InBr (indium bromide) (Cmcm, orthorhombic); BLYP (remark: it relaxed far from the starting structure); electronic permittivity: 2.80; vs experiment: electronic permittivity 6.5